Simulation summary

Bi$_{2}$Sb$_{4}$O$_{8}$Te in P$\bar{1}$ by DFT-PBEsol => formation energy -1.13 eV per atom
AgCuCdSiSe4 in I-4 by DFT-r2SCAN => lowest optical phonon at the zone centre (negative if imaginary) 34.93 cm⁻¹
τ-MnAl in P4/mmm, -1% uniaxial strain along [100] by DFT-r2SCAN (remark: without LO-TO splitting) => highest zone-center phonon frequency 326 cm⁻¹
Ba$_{2}$Y$_{2}$O$_{5}$ in C2/m by DFT-PBEsol => hole mass (harmonic mean over directions) 1.321 m_e, shear modulus (Hill average) 43.80 GPa, Young's modulus (Hill average) 115.8 GPa, Poisson's ratio (Hill average) 0.322, longitudinal speed of sound in a polycrystal 5.361 km/s
Sc2Co3Pt in R-3m by LAK => computed band gap 0.00 eV
VIrGa in P$\bar{6}$2m by DFT-r2SCAN => formation energy -0.53 eV per atom
GeSi$_{6}$C in P3m1 by r2SCAN+SOC => density of states within about 0.2 eV of the Fermi level 0.070 states/eV per atom
Si$_{5}$Ge$_{3}$Sn$_{2}$ in R3m, P = 4 GPa by DFT-r2SCAN => lowest optical phonon at the zone centre (negative if imaginary) 39.70 cm⁻¹
ScAl3N4 in Amm2 by DFT-r2SCAN => computed band gap 3.35 eV
zircon-type BNbO$_{4}$ by DFT-r2SCAN => formation energy -2.80 eV per atom
CrIr$_{3}$ in Pm$\bar{3}$m, -1.5% biaxial strain parallel to (110) by DFT-r2SCAN (remark: without LO-TO splitting) => highest zone-center phonon frequency 221 cm⁻¹
SrCaSi in P4$_{2}$/mmc by DFT-r2SCAN => computed band gap 0.35 eV
AlGa$_{3}$As$_{2}$Sb$_{2}$ in C2 by rSCAN (remark: doubtful: it includes the strain energy of another functional's geometry) => energy of mixing from Al2AsSb and Ga2AsSb in the I-42d structure 2.567 meV/atom
ScY$_{2}$Ga$_{2}$N$_{5}$ in R3m, in the ScIn$_{2}$Ga$_{2}$N$_{5}$ lattice by DFT-r2SCAN (remark: without LO-TO splitting) => highest zone-center phonon frequency 755 cm⁻¹
CsCaCO$_{3}$F in P$\bar{6}$m2 by DFT-r2SCAN (remark: doubtful) => hole mass (harmonic mean over directions) 1.727 m_e
LaCoP in I4$_{1}$md, -0.8% biaxial strain parallel to (001) by DFT-HSE06 => computed band gap 0.00 eV